Within r²SCAN+rVV10, with independent particles, PaOs3B (Pm-3m, #221) is found to have a film's extinction coefficient k at 365 nm of 2.86 and a film's refractive index n at 365 nm of 4.39.
Within r²SCAN+rVV10, BiGe2O6 (P-31m, #162) is found to have a spin polarisation of the current, negative for the minority spin of 0.00 %, a root-mean-square Fermi velocity of 4.11 10⁵ m/s, a lowest plasma frequency of any direction of 2.65 eV, a resistivity times mean free path of 24.1 10⁻¹⁶ Ω m², a resistivity times mean free path, along the best axis of 18.7 10⁻¹⁶ Ω m² and a resistivity times mean free path, along the worst axis of 28.2 10⁻¹⁶ Ω m².
FeCo10B3 (Fm-3m) was studied in DFT-r2SCAN, where its density equals 8.13 g/cm³, its energy above competing phases equals 71 meV/atom, its cohesive energy equals 5.12 eV/atom and its states at Fermi level equals 0.95 per eV per atom.
Mn23SbO48 (Cmmm, #65) was studied in r²SCAN+U (remark: the magnetic order is undecided), where its magnetic moment equals 0.0 μB per atom.
Ca8YBiS4F14 (P4mm, #99) was studied in HSE06 with spin-orbit coupling, where its share of Rashba's pattern in the conduction edge's spins in HSE06 equals 8 %, its share of the conduction edge's spins on one axis in HSE06 equals 77 %, its overall share of the conduction edge's spins on one axis in HSE06 equals 50 %, its valley splitting of the valence edge in HSE06 equals 0.000 meV and its excess of the least direct gap over the band gap with spin-orbit coupling in HSE06 equals 0.00 eV.
Within r²SCAN+rVV10, RuSb2As2 (P21/c, #14) is found to have a formation energy of -0.1 eV per atom.
Ca11Bi2O11 (I4/mmm, #139) was studied in r²SCAN, from the optical spectrum, where its plasma energy of the free electrons equals 4.20 eV.
Ca2TeBrCl (R3m, #160) (gap: HSE06, wavelength: 190, period: 100, width: 30, height: 150) was studied in r²SCAN with the gap of HSE06, with independent particles, where its film's refractive index n at 190 nm equals 2.41 and its film's extinction coefficient k at 190 nm equals 1.05.
NaAlSn5 (P1, #1) (temperature: 900, bands: hse06, carriers: electrons, doping: 19) was studied in perturbation theory (r²SCAN), where its electronic permittivity, as AMSET was given it equals 16.5.
Within r²SCANh, of the electrons alone, at long wavelengths, SrCaTa2Nb2O12 (P2/c) is found to have a birefringence of 0.090 and a refractive index of 1.996.
Cs3KRe2N6 (Cmc21) was studied in DFT-r2SCAN, where its density equals 5.35 g/cm³, its energy above competing phases equals 9 meV/atom and its cohesive energy equals 4.37 eV/atom.
Within DFT-HSE06, K4Zn7Sn6Sb10 (P-4, #81) is found to have a magnetic moment of 0.0 μB per atom.
Within DFT-HSE06, GaZr2TaO8 (P-1) is found to have a theoretical band gap of 5.1 eV.
Within rev-vdW-DF2, InC3Te (P-6, #174) is found to have a density of 4.53 g/cm³, an energy above competing phases of 15 meV/atom and a states at Fermi level of 0.00 per eV per atom.
LaHfN2 (Fd-3m, #227) was studied in DFT-r2SCAN, where its shear modulus equals 124 GPa and its Young's modulus equals 307 GPa.
Within r²SCAN+rVV10 with the gap of HSE06, with independent particles, chalcopyrite LiGaTe2 (gap: HSE06) is found to have a thickness for an optical density of 3 at 193 nm of 47 nm, a film's refractive index n at 193 nm of 2.00 and a film's extinction coefficient k at 193 nm of 2.22.
La3Co2Ga3O12 (Ia-3d, #230) was studied in DFT-r2SCAN, where its magnetic moment equals 0.0 μB per atom.
(SF3)(BF4) (Pnma, #62) was studied in DFT-r2SCAN, where its theoretical least direct gap equals 6.03 eV.
HfNb3O6 (R-3, #148) (start: r²SCAN) was studied in G0W0 from r²SCAN, where its least direct gap by G0W0 from r2SCAN equals 2.29 eV and its excess of the least direct gap over the band gap by G0W0 from r2SCAN equals 0.20 eV.
MgB2C2 (Pnnm, #58) was studied in DFT-r2SCAN, where its theoretical band gap equals 1.6 eV.
B19C2N19 (R3m, #160) (without spin polarization) was studied in DFT-HSE06, where its theoretical band gap equals 4.6 eV.
Within DFT-r2SCAN, Al4GeAs2Se (I-4, #82) is found to have a magnetic moment of 0.0 μB per atom.
Within r²SCAN+rVV10, the (012) surface of RhSi4O8N2Br (P21/m) (remark: perhaps lowered by a distortion) is found to have a surface energy of 0.7 J/m².
Within DFT-r2SCAN, the (20-1) surface of Ga2Se3 (C2/m) is found to have a surface energy of 0.1 J/m².